Calculations on Ca substituting for Mg in Rb2MgMnF6 [P4/mmm] (1 in 4) with DFT (PBEsol) (remark: not the ground state) yield a substitutional energy of -0.96 eV. With DFT (PBEsol), we obtain for a (11-20)-oriented surface of C2InZnZr4 [P-6m2, #187] (6.6 Å thick) a WF of 3.12 eV. With DFT (r2SCAN), we obtain for the (100) surface of Sr2Cu2CoO2Se2 [I4/mmm] (5.8 Å film) a magnetic moment per atom of 0.32 μ_B/atom. With r²SCAN+SOC, we obtain for IrRh2Zn [I-4m2] a DOS near EF (about ±0.2 eV) of 0.684 states/eV per atom and a mean Fermi velocity ⟨vF⟩ of 3.382 10⁵ m/s. With HSE03, we obtain for an O-for-N substitution in BCaNRu [P4/nmm, #129] (sublattice concentration 1/8) a DOS near EF (about ±0.4 eV) of 0.393 states/eV per atom. Calculations on Ge2O3Se [P21, #4] with MACE-MPA-0 (machine-learned potential) yield a heat of formation of -1.33 eV atom⁻¹. Calculations on Au substituting for Mg (6-fold site) in Mg2ZnAs2 [P3m1] (1 in 12) with DFT (r2SCAN) yield an a of 4.145 Å, a lattice parameter c of 6.814 Å, an average distance from the impurity site to the 6 nearest atoms of 2.643 Å and a relative change in mean atomic volume of 1.600 %. Calculations on HfNbCSn [P63mc] with hybrid DFT (HSE06) yield a DOS near EF (about ±0.2 eV) of 0.441 states/eV per atom. With r²SCAN+D3(BJ), we obtain for Hf2Se6Ta [R-3, #148] an a of 6.324 Å, a lattice parameter c of 18.66 Å, a mass per unit volume of 7.797 g/cm3, an avg. NN distance rNN of 2.617 Å and a mean spacing of neighbouring layers of 6.220 Å. With DFT (PBEsol), we obtain for the (11-20) surface of Li2BaSrBi2 [P-3m1] (4.9 Å film) a calculated band-gap energy of 0.55 eV. With PET-OMat-S+D3(BJ) (machine-learned potential), we obtain for a Ge-for-In substitution (site 1 of 5) in AlIn5P4Sb2 [P1, #1] (sublattice concentration 1/20) a substitutional energy of 0.05 eV. With DFT (LDA), we obtain for a W-for-Ta substitution in CrMn3Ta2 [R-3m, #166] (sublattice concentration 1/8) a DOS near EF (about ±0.4 eV) of 1.385 states/eV per atom, a spin polarisation in the vicinity of the Fermi level of 5.68 %, a total magnetic moment per cell of 9.738 μ_B and a largest local magnetic moment (spin contribution) of 0.835 μ_B. With PET-OMAD-S (machine-learned potential), we obtain for In2Pd2Sc [P-3m1, #164] a volume of 19.5 Å³/atom. With DFT (r2SCAN), we obtain for a neutral O vacancy (site 1 of 7) in Ba2Zr6O13 [C2/m] (42-atom cell) a DOS near EF (about ±0.4 eV) of 0.132 states/eV per atom. Calculations on a (100)-oriented surface of ordered InP0.8As0.2 [I-4, #82] (9.3 Å thick) with DFT (PBEsol) yield an IP of 4.58 eV. Calculations on an In-for-Hg substitution in ordered Hg0.5Zn0.5S [P-4m2, #115] (sublattice concentration 1/8) with r²SCAN+rVV10 (remark: doubtful) yield a substitutional energy of -0.25 eV.